First-principles data

PtLaMg in P31m, neutral C in an interstitial position (C_i), 27-site supercell / r²SCAN / electronic DOS in a window of about ±0.4 eV centered on the Fermi energy: 0.633 states/eV per atom
BiGaSr4 in C2/c / HSE / electronic DOS in a window of about ±0.4 eV centered on the Fermi energy: 0.509 states/eV per atom